- PtNi2 in P21/m: PBEsol electronic DOS in a window of about ±0.2 eV centered on the Fermi energy 1.604 states/eV per atom, spin polarisation near the Fermi level -68.14 %, largest on-site spin moment 0.712 μ_B